Task: estimate the r2SCAN meta-GGA result for diffusion of interstitial Rh in Ta2AlC (tantalum aluminum carbide) [P6_3/mmc, #194].
Answer: Rh magnetic moment in the lowest-energy configuration 0 μB, ΔV_rel (ground state) 13.1 Å3, shortest Rh–Al interatomic distance in the most stable configuration 2.25 Å and shortest Rh–Ta interatomic distance in the most stable configuration 2.84 Å

Task: estimate the r2SCAN meta-GGA result for an additional atom of rhodium in HfB2 (hafnium diboride) [P6/mmm, #191] (in a B site, the original B pushed off it).
Answer: Rh magnetic moment 0 μB, relaxation volume ΔV_rel 28.5 Å3, minimum Rh-B distance 2.02 Å and minimum Rh-Hf distance 2.62 Å